DFT results

AM05 run on Pd5Cu4 (I4/mmm), under biaxial strain of +2% in the (100) plane finished: density of states within about 0.2 eV of the Fermi level = 0.818 states/eV per atom
optPBE-vdW run on Ga5AlN3Sb3 (Cm) (remark: doubtful: it includes the strain energy of another functional's geometry) finished: formation energy = -0.17 eV/atom
HSE06+BSE run on B1 aluminum nitride, [001] axis strained uniaxially by -1.5% finished: refractive index at 589 nm with excitons = 2.360 [observed: unstrained AlN (P63mc): refractive index = 2.1 (infrared)]
MS2 run on Cd2Bi2O7 (C2/m) finished: median energy of the optical transitions = 2.698 eV